DFT results

With r2SCAN, we obtain for Ga2 Se2 Te1 (I4₁md) (-3% uniaxial strain along [001], other dimensions held) an average nearest-neighbor distance ⟨dNN⟩ of 2.439 angstrom, a min. Se–1NN distance of 2.406 angstrom and a longest Se bond length in the first coordination shell of 2.466 angstrom.
Calculations on Cr1 F6 Rb1 (R3̄) (-3.6% biaxial strain in the (0001) plane, other dimensions held) with r2SCAN yield an average nearest-neighbor distance ⟨dNN⟩ of 1.898 angstrom, a min. F–1NN distance of 1.765 angstrom and a longest F bond length in the first coordination shell of 1.765 angstrom.
With r2SCAN, we obtain for Ba1 Nb1 O8 P2 (C2/m) (+2.25% uniaxial strain along [100], other dimensions held) an average nearest-neighbor distance ⟨dNN⟩ of 1.675 angstrom, a min. P–1NN distance of 1.509 angstrom and a longest P bond length in the first coordination shell of 1.552 angstrom.
Calculations on ScC₃O₆H₃ (R3m) (on the lattice of YC3O6H3) with r2SCAN yield an average nearest-neighbor distance ⟨dNN⟩ of 1.258 angstrom and an average distance from the Sc site to its 9 nearest neighbors of 2.452 angstrom.
With r2SCAN, we obtain for Nb1 Ru2 Ta2 W1 (Cmmm) (+3% uniaxial strain along [001], other dimensions held) an average nearest-neighbor distance ⟨dNN⟩ of 2.766 angstrom, a min. Ru–1NN distance of 2.763 angstrom and a longest Ru bond length in the first coordination shell of 3.283 angstrom.
With r2SCAN, we obtain for Cr1 Ge2 (P6₂22) (on the lattice of CrSi2) an average nearest-neighbor distance ⟨dNN⟩ of 2.451 angstrom and an average distance from the Ge site to its 10 nearest neighbors of 2.494 angstrom.
With r2SCAN, we obtain for Mn1 O1 (P6₃mc) (on the lattice of CdO) an average nearest-neighbor distance ⟨dNN⟩ of 2.172 angstrom and an average distance from the Mn site to its 4 nearest neighbors of 2.196 angstrom.
With r2SCAN, we obtain for Hf1 O1 Zr1 (P3m1) (+2.4% shear strain between [0001] and [1-100]) an average nearest-neighbor distance ⟨dNN⟩ of 2.296 angstrom, a min. Zr–1NN distance of 2.323 angstrom and a longest Zr bond length in the first coordination shell of 2.360 angstrom.
Calculations on Hf2Ge (I4/mcm) (+1.5% shear strain between [001] and [110]) with r2SCAN yield an average nearest-neighbor distance ⟨dNN⟩ of 2.756 angstrom, a min. Hf–1NN distance of 2.810 angstrom and a longest Hf bond length in the first coordination shell of 3.534 angstrom.
Calculations on Mo1 Pd1 Ti1 Zr1 (F4̄3m) (on the lattice of ZrTiMoCu) with r2SCAN yield an average nearest-neighbor distance ⟨dNN⟩ of 2.773 angstrom and an average distance from the Pd site to its 8 nearest neighbors of 2.773 angstrom.
With r2SCAN, we obtain for Au5 W1 (Cmmm) (on the lattice of WIr5) an average nearest-neighbor distance ⟨dNN⟩ of 2.710 angstrom and an average distance from the Au site to its 12 nearest neighbors of 2.735 angstrom.
Calculations on Cu2Sb-type MnAlGe (+2% biaxial strain in the (110) plane, other dimensions held) with r2SCAN yield an average nearest-neighbor distance ⟨dNN⟩ of 2.564 angstrom, a min. Al–1NN distance of 2.547 angstrom and a longest Al bond length in the first coordination shell of 2.785 angstrom.